Simulation summary

At the r2SCAN level, interstitial manganese atom at the Frank partial dislocation bounding an extrinsic stacking fault in Si (Fd-3m, cubic) (Burgers vector 1/3⟨111⟩, line along ⟨110⟩, fault plane (111), core structure: 5/7 ring, with every atom fourfold, one defect per 15.4 Å of line) shows a distance from Mn to its nearest atom (in the bulk, charge +1) of 2.42 Å, a Löwdin charge of Mn (in the bulk, charge +1) of 0.80 e and a Hirshfeld moment of Mn (in the bulk, charge +1) of 3.27 μB. According to PBEsol, Mn substituting for Zr at an ⟨a⟩-type edge dislocation on the prismatic plane in Zr (P6_3/mmc, hexagonal) (dislocation with 1/3⟨11-20⟩ Burgers vector on the (1-100) slip plane, line sense along [0001], supercell length 10.2 Å per defect along the line) has a distance from Mn to its nearest atom (at the core) of 2.48 Å, a Löwdin charge of Mn (at the core) of 0.25 e, a distance of its best site from the core's centre of 1.7 Å and an excess Voronoi volume of its best site in the clean core of -4.2 %.